Simulation summary

## Hf2O [P-31m]
r2SCAN results
square root of the Fermi-surface average of v_F²: 4.21 10⁵ m/s
Drude plasma frequency for E ∥ a: 2.03 eV
ω_p (E ∥ b): 2.03 eV
plasma frequency ω_p along c: 3.54 eV

## rhombohedral Zr4CN3 [R-3m]
r2SCAN results
square root of the Fermi-surface average of v_F²: 8.74 10⁵ m/s
Drude plasma frequency for E ∥ a: 7.26 eV
ω_p (E ∥ b): 7.26 eV
plasma frequency ω_p along c: 5.97 eV